Calculated properties

HfMnIr2Co2Al2 in P-4m2, Hg substituting for Al (8-fold site), 1 in 8 / PET-OMat-S (machine-learned potential) / substitutional energy: 3.17 eV
RhHfAs in #62, gallium atom occupying an arsenic lattice site, 1 of 8 replaced / PBEsol / substitutional energy: 0.75 eV
CuGePS in #160, (11-20) surface, 5.6 Å thin film / HISS (remark: doubtful) / conduction band minimum below the vacuum level: 5.50 eV
Cu2Pt5NiFe4 in #139 / PBEsol / near-Fermi-level density of states (DOS, window half-width ≈ 0.4 eV): 0.776 states/eV per atom / spin polarization near the Fermi level: -25.10 % / maximum local spin moment: 2.779 μB / alloy formation enthalpy from the P4/mmm parent compounds Fe2Ni3Cu and Fe2Pt3Cu: 4.589 meV atom⁻¹
Zn3FeHf4 in #123 / PBEsol / near-Fermi-level density of states (DOS, window half-width ≈ 0.4 eV): 0.539 states/eV per atom / spin polarization near the Fermi level: 13.83 % / maximum local spin moment: 0.864 μB
Ca2GeS4 in #40, aluminum atom occupying a germanium lattice site, 1 of 4 replaced / PBEsol / substitutional energy: -0.29 eV
Sb2SSeTe, neutral sulfur vacancy (site 1 of 2) in a sheet, calculated in a cell of 20 atoms / HSE06 / calculated largest spacing between adjacent energy levels near the Fermi level: 0.820 eV / calculated energy gap between occupied and unoccupied states: 0.254 eV
In2Hf, (001) surface slab, roughly 13 Å in thickness, outermost In sites occupied by Ga / r2SCAN / work function: 3.90 eV
Ni2H in #164, neutral nickel vacancy, nickel-rich, 27 atoms/cell / PBEsol / formation enthalpy: 1.15 eV
Cu2Mg in #194, neutral copper vacancy (site 1 of 2), calculated in a cell of 36 atoms / r2SCAN / near-Fermi-level density of states (DOS, window half-width ≈ 0.4 eV): 0.365 states/eV per atom
Ti in P6/mmm, Zr substituting for Ti (14-fold site), 1 in 36 / HSE03 / near-Fermi-level density of states (DOS, window half-width ≈ 0.4 eV): 0.764 states/eV per atom
Sc6AsS5 in #12 / PET-MAD-S 1.6 (machine-learned potential) / incompressibility: 97 GPa